Calculated properties

Crystal	Space group	Method	Mean Bader charge (Fe) [e]	Mean Bader charge (Rh) [e]	Mean Bader charge (Ir) [e]
Fe2Rh5Ir	I4/mmm	r2SCAN	0.81	-0.23	-0.49